compound	space group	theory	logarithmic derivative of the magnetic moment with respect to volume	bulk modulus −V(∂P/∂V) [GPa]
Fe2MnSi	P4/mmm	DFT-r2SCAN	0.66	191
Sr2MnZn3Ge4	P-4m2	DFT-r2SCAN	0.22	65.2
Fe6Al2C	P4/mmm	DFT-r2SCAN	0.95	158
LaFeGeN	P4/nmm	DFT-r2SCAN	1.35	120
Co2Ni2Pt	C2/m	DFT-r2SCAN	0.48	215
ScHf2Zn9	R-3m	DFT-r2SCAN	0.19	110
rhombohedral Th2Fe7	R-3m	DFT-r2SCAN	0.81	115
YFe3Co2	P6/mmm	DFT-r2SCAN	0.53	137